Computed values

| crystal | space group | system | method | result |
|---|---|---|---|---|
| Ti3SBr7 | P3m1 | - | r2SCAN+U+rVV10 | saturation magnetization 0.12 T |
| KGdW2O8 | C2/c | (11-1) surface, ending in O over K, from the bulk band edges | r²SCAN | electron affinity χ 3.76 eV |
| RhGeTe₃ | R3̄ | As incorporated on the Te sublattice | r2SCAN+rVV10 with HSE06 band edges | trap level Et − Ev (-1/0) 0.10 eV; trap depth Ec − Et (-1/0) 0.50 eV |
| PrMn₄Al₈(110) surface | I4/mmm | terminated by 2 Al, with 2 Al and 2 Mn beneath | r²SCAN | work function φ 4.05 eV |
| ScZrN2 | P4/mmm | Sc and Zr on each other's sites, charge: 0 | r²SCAN | defect formation energy E_form of a closely spaced antisite pair 0.11 eV |
| X1-La₂SiO₅ | - | Zr incorporated on the La sublattice, site 4e at 0.01 0.12 0.23, in the growth that favours it most | r2SCAN with HSE06 band edges | formation energy (EF = Eg/2) -0.10 eV |
| CdSe₀.₉₇₇O₀.₀₂₃ | P6₃mc | random-alloy phase | r2SCAN+rVV10 | atomic volume 28.0 Å3/atom |
| La2PdCu | Amm2 | (100) surface, ending in LaCu over LaPd | r²SCAN | work function φ 2.96 eV |
| Sc₂Te₀.₃₁₂S₂.₆₈₈ | Fddd | random-alloy phase | r2SCAN+rVV10 | E_f -2.11 eV per atom |
| Ti₂Sn₃(101) surface | Cmce | terminated by 2 Sn, with Ti beneath | r²SCAN | specific surface energy 1.06 J/m^2 |
| Ba₅Sn₃(101) surface | I4/mcm | Ba-terminated, with Sn, Ba, Sn, Ba and Sn beneath | r²SCAN | work function φ 2.76 eV |
| LaZn₂AlGe(001) surface | P4/nmm | terminated by a half-occupied layer of Ge, with 2 Zn beneath | r²SCAN | work function φ 5.04 eV |